Computed values

We ran r²SCAN on Cu on Ce's site in fluorite CeO2 (remark: the spin is unsure; this charge state isn't settled) and found that its local moment on the Cu atom (charge +5, in its PAW sphere) is 0.00 μB and its local moment on the Cu atom (charge +2, in its PAW sphere) is 0.00 μB.